Calculated properties

We ran MEAM (force field) on TiPt5 in Cmmm and found that its lowest zone-center optical phonon frequency (negative if imaginary) is 104.9 cm-1. We ran PBEsol on SrCa5Mg4 in P4/mmm and found that its lowest zone-center optical phonon frequency (negative if imaginary) is 46.47 cm-1.